{"formula": "zinc-blende MgSe", "sg": "F-43m", "case": "+3% biaxial strain in the (001) plane", "xc": "DFT (PBEsol)", "atomic volume [Å^3/atom]": 26.5}
{"formula": "Pd₅Cu", "sg": "Cmmm, no. 65", "case": "(001) in-plane biaxial strain of +1.5%", "xc": "DFT (r2SCAN)", "atomic volume [Å^3/atom]": 14.6}
{"formula": "Zn2CdHg4STe6", "sg": "Cm", "xc": "DFT (r2SCAN)", "atomic volume [Å^3/atom]": 31.8}
{"formula": "Hg₄SSe₂Te", "sg": "C2, no. 5", "xc": "PET-OMAD-S (machine-learned potential)", "atomic volume [Å^3/atom]": 29.2}